DFT results

ωB97X run on CuGaSe2 (space group P-4m2, No. 115) finished: theoretical minimum direct energy gap = 5.299 eV [measured: CuGaSe2 (chalcopyrite, I-42d): band gap 1.7 eV (298 K)]
HSE06 hybrid DFT run on InBNAs (space group R3m, No. 160) finished: density of states within about 0.2 eV of the Fermi energy = 0.145 states/eV per atom
DFT-LDA run on Cs2Ba2BiSb (space group P-4m2) finished: E_form = -0.7 eV atom⁻¹
GFN1-xTB (tight binding) run on GaAl2P3 (space group Imm2, No. 44), +3% biaxial strain in the (001) plane finished: strain energy = 11.77 meV atom⁻¹, average in-plane normal stress (+ tensile, − compressive) = 2.787 GPa
DFT (PBEsol) run on SrPbCu2As2 (space group P-3m1, No. 164) finished: C33 = 81.77 GPa, C44 = 32.29 GPa, ν_VRH = 0.294, speed of sound (longitudinal, polycrystalline) = 3.900 km s⁻¹, vt (polycrystal) = 2.108 km s⁻¹, θD from elastic constants = 253.1 K
HSE12s run on CoCu7 (space group Fmmm, No. 69) finished: total magnetic moment per atom = 0.0 μB per atom
PET-OMat-S (machine-learned potential) run on CoPS (space group Pmn21, No. 31), -2% uniaxial strain along [100] finished: lowest Γ-point phonon frequency excluding acoustic modes (imaginary reported as negative) = 192.3 cm-1
SevenNet-0 (machine-learned potential) run on YCoNiB2 (space group I-4m2, No. 119) finished: Hill shear modulus = 73.71 GPa, modulus of elasticity (Hill average) = 188.8 GPa, C11 = 294.5 GPa, C12 = 92.81 GPa, C13 = 90.90 GPa, C33 = 184.1 GPa
WC run on MnGaSn (space group I4mm) (remark: not the ground state) finished: density of states within about 0.2 eV of the Fermi energy = 0.693 states/eV per atom, mean Fermi velocity ⟨vF⟩ = 3.320 10⁵ m/s, spin polarisation near the Fermi level = -13.32 %, highest spin magnetic moment among all atomic sites = 1.642 Bohr magnetons
DFT (PBEsol) run on HgGaS2 (space group I4/mcm, No. 140) (remark: doubtful: two programs disagree under PBEsol) finished: mean atomic volume = 22 Å^3/atom
GFN1-xTB (tight binding) run on delta′-Ti2N, +2% biaxial strain in the (001) plane (remark: without LO-TO splitting) finished: highest optical phonon frequency at Γ = 334 cm-1
optPBE-vdW run on KNaBa2Br6 (space group R3), +1.5% biaxial strain in the (0001) plane finished: strain energy = 1.097 meV atom⁻¹, average in-plane normal stress (+ tensile, − compressive) = 0.306 GPa
OFR2 run on Ti2Cu2InGa (space group P-6m2, No. 187) (remark: doubtful: it includes the strain energy of another functional's geometry) finished: E_form = -0.2 eV atom⁻¹
LAK run on Zn2GaAl (space group C2/m, No. 12) finished: density of states within about 0.2 eV of the Fermi energy = 0.282 states/eV per atom, mean Fermi velocity ⟨vF⟩ = 14.47 10⁵ m/s
HSE06 hybrid DFT run on antiperovskite Sr3PbO (space group Pm-3m, No. 221) finished: theoretical band-gap energy = 0.2 eV
optB86b-vdW run on Mg2CdZn3S6 (space group P3m1, No. 156) finished: E_form = -1.1 eV atom⁻¹
MACE-MPA-0 (machine-learned potential) run on MgHgO2 (space group Pmmn, No. 59) (remark: without LO-TO splitting) finished: highest optical phonon frequency at Γ = 547 cm-1
HSE06 hybrid DFT run on VMoSi2 (space group Pmm2) finished: density of states within about 0.2 eV of the Fermi energy = 0.421 states/eV per atom, mean Fermi velocity ⟨vF⟩ = 4.771 10⁵ m/s
PET-OMat-S+D3(BJ) (machine-learned potential) run on ZrSn2S3Se3 (space group P3m1, No. 156), +0.5% biaxial strain in the (0001) plane finished: strain energy = 0.500 meV atom⁻¹, average in-plane normal stress (+ tensile, − compressive) = 0.656 GPa
PET-OMAD-S (machine-learned potential) run on Cs2KInCl6 (space group R-3, No. 148) (remark: doubtful: the cell and its end members may not have kept one structure) finished: energy of mixing ΔE_mix (reference states: K3InCl6 and Cs3InCl6, both in space group R-3) = -20.62 meV atom⁻¹
DFT (PBEsol) run on B2NP (space group I-42d, No. 122), -1.2% biaxial strain in the (001) plane finished: strain energy = 4.316 meV atom⁻¹, average in-plane normal stress (+ tensile, − compressive) = -6.793 GPa
r2SCAN-L run on FrCdCl3 (space group P63/mmc, No. 194) (remark: doubtful) finished: hole effective mass (harmonic mean over directions) = 1.504 mₑ
DFT (PBEsol) run on ZrRuSi2 (space group R-3m, No. 166) finished: theoretical band-gap energy = 0.0 eV
HSE06 hybrid DFT run on Rb2NaMgF6 (space group Fm-3m, No. 225) finished: theoretical band-gap energy = 0.0 eV
HSE06 hybrid DFT run on Sr3Ti2ZrO9 (space group P-3m1, No. 164) finished: theoretical band-gap energy = 3.8 eV
DFT (PBEsol) run on Y3Ru2Ga (space group P4/mmm, No. 123) finished: theoretical band-gap energy = 0.0 eV
r2SCAN meta-GGA run on Sr2CuO3 (space group Immm, No. 71), -2% biaxial strain in the (010) plane finished: lowest Γ-point phonon frequency excluding acoustic modes (imaginary reported as negative) = 123.8 cm-1
DFT-LDA run on HfSnGe2O8 (space group Cmmm) finished: mean atomic volume = 11 Å^3/atom
PBEsol+D3(BJ)-ATM run on chalcopyrite MgSiAs2 (space group I-42d) finished: lowest Γ-point phonon frequency excluding acoustic modes (imaginary reported as negative) = 66.81 cm-1
r2SCAN meta-GGA run on Mg3Y6AlIn2 (space group Immm, No. 71) finished: mean atomic volume = 26 Å^3/atom
PBEsol+DMFT run on InGaAlVAs4 (space group Pm, No. 6), +0.8% uniaxial strain along [100] finished: largest screened d-shell local moment in the paramagnetic phase = 2.213 Bohr magnetons, maximum instantaneous local moment of a d shell = 2.578 Bohr magnetons
r2SCAN+rVV10 run on RuAlCl6 (space group R-3m), -1% uniaxial strain along [0001] (remark: not the ground state) finished: unit-cell edge length a = 11.93 Å, unit-cell parameter c = 5.851 Å, crystal density = 2.355 g/cm^3, mean nearest-neighbour distance = 2.328 Å, smallest first-neighbour distance of chlorine = 2.324 Å, first-shell Cl bond distance (max.) = 2.357 Å